DFT results

Calculations on a free-standing (111) film of 5 cation layers cut from cubic P-43m ZrO2 (with 1 HF taken up on each face per 45 Å² cell) with r2SCAN on r2SCAN+rVV10 geometries (remark: not checked against measurements; the film left that phase as it relaxed, and what it became depends on the search; the bare film was held to its symmetry) yield a ΔE<sub>ads</sub> per HF vs. the bare slab (exothermic if negative) of -2.391 eV.